Task: estimate the HSE06 result for an iron substitutional on silicon (FeSi) in zinc blende Si0.5Ge0.5 (F-43m) (an ordered alloy, charge -2, spin 2, about Td symmetry, nucleus: Ge with 4 Si at 2.39 to 2.40 Å, 6.06 Å from the atom with the most spin, mean of 12 alike) (remark: the isotropic part lacks core polarization).
Answer: principal HFCC A(⁷³Ge), smallest in magnitude -0.39 MHz, intermediate-magnitude principal value of the ⁷³Ge hyperfine tensor -0.41 MHz and principal component of A(⁷³Ge) with the largest absolute value -1.13 MHz

Q: What does HSE06 give for N on O's site next to N on O's site in α-quartz GeO2 (P3121) (charge +1, spin 1/2, about C1 symmetry, nucleus: Ge with 3 O at 1.71 to 1.74 Å and 1 N at 1.92 Å, 2.72 Å from the atom with the most spin) (remark: the isotropic part lacks core polarization)?
A: The principal HFCC A(⁷³Ge), smallest in magnitude is 6.63 MHz, the intermediate-magnitude principal value of the ⁷³Ge hyperfine tensor is 7.14 MHz and the principal component of A(⁷³Ge) with the largest absolute value is 8.04 MHz.

Q: What does HSE06 give for the aluminum-nitrogen pair (AlGe–NGe) in alpha-Ge (at the measured lattice, charge -1, spin 1/2, about Cs symmetry, nucleus: Ge with 4 Ge at 2.45 Å, 4.06 Å from the atom with the most spin) (remark: this charge is never the stable one; the isotropic part lacks core polarization)?
A: The principal HFCC A(⁷³Ge), smallest in magnitude is -13.8 MHz, the intermediate-magnitude principal value of the ⁷³Ge hyperfine tensor is -14.3 MHz and the principal component of A(⁷³Ge) with the largest absolute value is -19.0 MHz.

Q: What does HSE06 give for the germanium-germanium pair (GeLa–GeLa) in A-La2O3 (charge -1, spin 1/2, about C1 symmetry, nucleus: Ge with 3 O at 1.93 to 1.97 Å, part of the defect, 4.18 Å from the atom with the most spin) (remark: this charge is never the stable one; the isotropic part lacks core polarization)?
A: The principal HFCC A(⁷³Ge), smallest in magnitude is -0.21 MHz, the intermediate-magnitude principal value of the ⁷³Ge hyperfine tensor is -0.22 MHz and the principal component of A(⁷³Ge) with the largest absolute value is -0.34 MHz.